With r2SCAN+rVV10, we obtain for Gd3NbO7(100)/GaP(110) a work of separation of 1.25 J/m², a shortest distance across of 1.85 Å and an interface dipole of -2.69 eV.

With r2SCAN+rVV10 with HSE06 band edges, we obtain for SiO2(001) (P4_12_12) covered by SrO2(001) a valence offset (film less substrate) of 1.13 eV and a conduction offset (film less substrate) of -1.72 eV.

With HSE, we obtain for Mg2N3P (space group No. 36) a calculated least direct gap of 5.78 eV.

With r2SCAN+rVV10 with HSE06 band edges, we obtain for F-43m CdS(110) on I-43d Sc4C3(110) a valence offset (film less substrate) of -2.46 eV and a conduction offset (film less substrate) of -1.32 eV.

With r2SCAN+rVV10, we obtain for P3121 AlAsO4(0001) on Pnma LaBO3(100) a work of separation of 1.67 J/m², a shortest distance across of 1.78 Å and an interface dipole of 0.981 eV.

With r2SCAN+rVV10, we obtain for CsAu(100)/BaSb2O6(11-20) a work of separation of 1.04 J/m², a shortest distance across of 2.15 Å and an interface dipole of -0.644 eV.

Calculations on ScF3(110)/RbTmS2(10-14) with r2SCAN+rVV10 yield a work of separation of 0.779 J/m², a shortest distance across of 2.12 Å and an interface dipole of 3.10 eV.

With r2SCAN+rVV10, we obtain for AuBr(001)/YN(100) a work of separation of 0.357 J/m², a shortest distance across of 3.01 Å and an interface dipole of 0.476 eV.